Calculated properties

LAK predicts that the N_O substitutional defect in the TiN(001)/m-HfO₂(010)/TiN(001) heterostructure with 7.5 O/nm² in excess (10.0 angstrom from the electrode's outer atomic plane at interface no. 1, inside monoclinic HfO₂, bonding partners 3 Hf, 9.4×10¹³ per square centimetre) (remark: one site in one model; not checked against measurements) has a ΔE_f at the gate-electrode Fermi level, N₂ and O₂ molecules as references of 4.44 eV.